{"formula": "Pt2Ni12Si7", "sg": "P-6", "case": "point defect V_Si[0] (site 1 of 3), 42-atom cell", "xc": "DFT-r2SCAN", "mean outward shift of the defect site's first shell of neighbours [Å]": -0.007, "largest shift of a host atom [Å]": 0.154}
{"formula": "TiCu4ZnAl2", "sg": "P4/mmm", "case": "point defect Al_Zn[0], 32-atom cell", "xc": "DFT-r2SCAN", "mean outward shift of the defect site's first shell of neighbours [Å]": -0.003, "largest shift of a host atom [Å]": 0.012}
{"formula": "ZrNbAlC", "sg": "P-6m2", "case": "point defect V_C[0], 32-atom cell", "xc": "DFT-r2SCAN", "mean outward shift of the defect site's first shell of neighbours [Å]": 0.049, "largest shift of a host atom [Å]": 0.055}
{"formula": "PtIn5", "sg": "I4/mcm", "case": "point defect V_In[0] (10-fold site), 24-atom cell", "xc": "DFT-r2SCAN", "mean outward shift of the defect site's first shell of neighbours [Å]": -0.161, "largest shift of a host atom [Å]": 0.221}
{"formula": "AgRh5Se8", "sg": "I-4m2", "case": "point defect V_Rh[0] (4-fold site), 28-atom cell", "xc": "DFT-r2SCAN", "mean outward shift of the defect site's first shell of neighbours [Å]": 0.056, "largest shift of a host atom [Å]": 0.063}
{"formula": "TeSe5", "sg": "C2", "case": "point defect V_Te[0], 36-atom cell", "xc": "DFT-PBEsol", "mean outward shift of the defect site's first shell of neighbours [Å]": -0.177, "largest shift of a host atom [Å]": 0.188}
{"formula": "K2ThSnSe4", "sg": "P2/m", "case": "point defect Th_K[0] (site 2 of 2), 32-atom cell", "xc": "DFT-r2SCAN", "mean outward shift of the defect site's first shell of neighbours [Å]": -0.306, "largest shift of a host atom [Å]": 0.324}
{"formula": "PtNi6Ge", "sg": "P-6m2", "case": "point defect V_Ni[0] (site 2 of 2), 24-atom cell", "xc": "DFT-r2SCAN", "mean outward shift of the defect site's first shell of neighbours [Å]": -0.028, "largest shift of a host atom [Å]": 0.074}
{"formula": "TiGe3O8", "sg": "P2/m", "case": "neutral Ti vacancy, 48-atom cell", "xc": "DFT-r2SCAN", "mean outward shift of the defect site's first shell of neighbours [Å]": 0.099, "largest shift of a host atom [Å]": 0.193}
{"formula": "Hf2NbTi2C5", "sg": "R-3m", "case": "point defect Ti_Nb[0], 40-atom cell", "xc": "DFT-r2SCAN", "mean outward shift of the defect site's first shell of neighbours [Å]": -0.018, "largest shift of a host atom [Å]": 0.019}
{"formula": "KIn2ClBr2", "sg": "I4/mmm", "case": "neutral K vacancy, 30-atom cell", "xc": "DFT-r2SCAN", "mean outward shift of the defect site's first shell of neighbours [Å]": 0.197, "largest shift of a host atom [Å]": 0.248}
{"formula": "CaPt2", "sg": "P6_3/mmc", "case": "point defect Ca_Pt[0] (site 1 of 2), 36-atom cell", "xc": "DFT-r2SCAN", "mean outward shift of the defect site's first shell of neighbours [Å]": 0.049, "largest shift of a host atom [Å]": 0.132}
{"formula": "Cs2SrMgBi2", "sg": "P-4m2", "case": "point defect V_Cs[0], 24-atom cell", "xc": "DFT-r2SCAN", "mean outward shift of the defect site's first shell of neighbours [Å]": -0.041, "largest shift of a host atom [Å]": 0.146}
{"formula": "CrNiGe", "sg": "Cmcm", "case": "point defect V_Ni[0], 24-atom cell", "xc": "DFT-PBEsol", "mean outward shift of the defect site's first shell of neighbours [Å]": -0.032, "largest shift of a host atom [Å]": 0.163}
{"formula": "Sr2LuNbO6 double perovskite", "case": "point defect V_Sr[0], 40-atom cell", "xc": "DFT-r2SCAN", "mean outward shift of the defect site's first shell of neighbours [Å]": 0.210, "largest shift of a host atom [Å]": 0.410}
{"formula": "InAl2BN4", "sg": "P-42m", "case": "neutral In vacancy, 32-atom cell", "xc": "DFT-HSE06", "mean outward shift of the defect site's first shell of neighbours [Å]": -0.009, "largest shift of a host atom [Å]": 0.094}